the gas-phase ion-pair formation e⁻ + As(SH)2 → As(SH)⁺ + SH⁻ + e⁻ / B2GP-PLYP-D3(BJ)//ωB97X-D3(BJ) (remark: not checked against measurements) / thermochemical threshold at 0 K: 8.46 eV
gas-phase dissociative ionization e⁻ + HfCp2H → HfCp2⁺ + H + 2 e⁻ / B2GP-PLYP-D3(BJ)//ωB97X-D3(BJ) (remark: not checked against measurements) / thermochemical threshold at 0 K: 8.62 eV
gas-phase dipolar dissociation e⁻ + FeF$_2$(CO)$_3$ → FeF$_2$(CO)$_2$⁻ + CO⁺ + e⁻ / ωB97M-V//ωB97X-D3(BJ) (remark: not checked against measurements; a ground state's spin is unsure; spin-contaminated) / thermochemical threshold at 0 K: 12.80 eV
gas-phase dissociative electron attachment e⁻ + nPrOH → C2H5⁻ + CH2OH, parent molecule: 1-propanol / r2SCAN-D4//ωB97X-D3(BJ) (remark: not checked against measurements) / thermochemical threshold at 0 K: 3.67 eV
gas-phase ion-pair formation e⁻ + c-C6H12 → C6H11⁺ (SMILES [CH]1CCCCC1) + H⁻ + e⁻, parent molecule: cyclohexane / CCSD(T)//ωB97X-D3(BJ) (remark: not checked against measurements) / thermochemical threshold at 0 K: 10.58 eV
the gas-phase dissociative ionization e⁻ + TiOI2 → TiI2 + O⁺ + 2 e⁻ / r2SCAN-D4//ωB97X-D3(BJ) (remark: not checked against measurements) / thermochemical threshold at 0 K: 20.48 eV
electron-impact ion-pair formation from gas-phase Al(AsH$_3$) giving AsH$_3$⁺ + Al⁻ / B2GP-PLYP-D3(BJ)//ωB97X-D3(BJ) (remark: not checked against measurements) / thermochemical threshold at 0 K: 9.59 eV
dissociative electron capture by gaseous SiCl$_3$(SH) to form the SiCl$_3$⁻ anion and neutral SH / ωB97M-V//ωB97X-D3(BJ) (remark: not checked against measurements) / thermochemical threshold at 0 K: 0.84 eV
the gas-phase dissociative ionization e⁻ + RuClBr2 → RuClBr⁺ + Br + 2 e⁻ / PBE0-D3(BJ)//ωB97X-D3(BJ) (remark: not checked against measurements) / thermochemical threshold at 0 K: 11.46 eV
gas-phase electron-impact dissociative ionization SiHBr + e⁻ → H⁺ + SiBr + 2e⁻ / PBE0-D3(BJ)//ωB97X-D3(BJ) (remark: not checked against measurements) / thermochemical threshold at 0 K: 16.56 eV
gas-phase dissociative ionization e⁻ + SiMe3(iPr) → SiMe2(iPr)⁺ + CH3 + 2 e⁻ / B2GP-PLYP-D3(BJ)//ωB97X-D3(BJ) (remark: not checked against measurements) / thermochemical threshold at 0 K: 9.90 eV
dissociative attachment process e + C$_2$F$_6$ → F + C$_2$F$_5$⁻ in the gas phase, parent molecule: hexafluoroethane / PBE0-D3(BJ)//ωB97X-D3(BJ) (remark: not checked against measurements) / thermochemical threshold at 0 K: 3.56 eV
gas-phase dipolar dissociation e⁻ + MoCl$_2$(CO)$_2$ → MoCl$_2$(CO)⁻ + CO⁺ + e⁻ / PBE0-D3(BJ)//ωB97X-D3(BJ) (remark: not checked against measurements) / thermochemical threshold at 0 K: 13.44 eV
gas-phase reaction e + Ge(OH) → Ge⁺ + OH + 2e / PBE0-D3(BJ)//ωB97X-D3(BJ) (remark: not checked against measurements) / thermochemical threshold at 0 K: 11.97 eV
gas-phase ion-pair formation e⁻ + InMe3(PMe3) → InMe2(PMe3)⁺ + CH3⁻ + e⁻ / B2GP-PLYP-D3(BJ)//ωB97X-D3(BJ) (remark: not checked against measurements) / thermochemical threshold at 0 K: 7.52 eV
the gas-phase dissociative electron attachment e⁻ + Ru(OAc) → Ru⁻ + OAc / B2GP-PLYP-D3(BJ)//ωB97X-D3(BJ) (remark: not checked against measurements; an atom's spin-orbit lowering may be too small) / thermochemical threshold at 0 K: 2.75 eV
the gas-phase dissociative ionization e⁻ + WF2Cl3 → WF2Cl2 + Cl⁺ + 2 e⁻ / PBE0-D3(BJ)//ωB97X-D3(BJ) (remark: not checked against measurements) / thermochemical threshold at 0 K: 16.36 eV
gas-phase dissociative electron attachment e⁻ + MnMe(CO)4 → MnMe(CO)3⁻ + CO / r2SCAN-D4//ωB97X-D3(BJ) (remark: not checked against measurements; the double hybrid and the other functionals disagree) / thermochemical threshold at 0 K: -0.38 eV
gas-phase dissociative ionization e⁻ + ZnMe(OSiH3) → Zn(OSiH3)⁺ + CH3 + 2 e⁻ / B2GP-PLYP-D3(BJ)//ωB97X-D3(BJ) (remark: not checked against measurements) / thermochemical threshold at 0 K: 11.93 eV
gas-phase ion-pair formation e⁻ + SiH3(OiPr) → SiH3⁻ + OiPr⁺ (rearranged) + e⁻ / ωB97M-V//ωB97X-D3(BJ) (remark: not checked against measurements) / thermochemical threshold at 0 K: 8.87 eV
gas-phase dissociative ionization e⁻ + EtC≡CEt → CH3CH2CCCH2CH2 + H⁺ + 2 e⁻, parent molecule: 3-hexyne / ωB97M-V//ωB97X-D3(BJ) / thermochemical threshold at 0 K: 17.77 eV
gas-phase dissociative electron attachment e⁻ + MoCpCl2 → MoCl2 + Cp⁻ / ωB97M-V//ωB97X-D3(BJ) (remark: not checked against measurements) / thermochemical threshold at 0 K: 2.01 eV
gas-phase ion-pair formation e⁻ + SiHMe(OEt)2 → SiHMe(OEt)⁺ + OEt⁻ + e⁻ / ωB97M-V//ωB97X-D3(BJ) (remark: not checked against measurements) / thermochemical threshold at 0 K: 9.77 eV
gas-phase dissociative ionization e⁻ + 4-CF3C6H4NH2 → C7H6F2N⁺ (SMILES Nc1ccc([C](F)F)cc1) + F + 2 e⁻, parent molecule: 4-(trifluoromethyl)aniline / r2SCAN-D4//ωB97X-D3(BJ) / thermochemical threshold at 0 K: 10.90 eV